First-principles data

crystal  system  method  remark  thermodynamic transition level ε(+1/0) referenced to the valence band maximum of monoclinic HfO2 [eV]  thermodynamic transition level ε(0/-1) referenced to the valence band maximum of monoclinic HfO2 [eV]  thermodynamic transition level ε(-1/-2) referenced to the valence band maximum of monoclinic HfO2 [eV]
O vacancy with 2 N in place of 2 O beside it near the interface of monoclinic HfO2(001) on amorphous SiO2  at a depth of 0.2 Å in monoclinic HfO2 from interface 1  HISS  one site in one model; a metastable level in HSE06; the defect moves or rebonds away from this site; includes a wider rearrangement of the stack; the same calculation in HSE06 missed its lab check  3.13  6.17  4.83